DFT results

Crystal	Symmetry	Case	Method	Remark	Result
Cu2O	#224	Li_i	r²SCAN with HSE06 band edges	-	unpaired electrons (charge +1) 0.00; unpaired electrons (charge 0) 1
WO(P2O7)	#12	Cu_i	r²SCAN+rVV10 with HSE06 band edges	further charges may be stable	unpaired electrons (charge +2) 1; unpaired electrons (charge +1) 0.00; unpaired electrons (charge 0) 1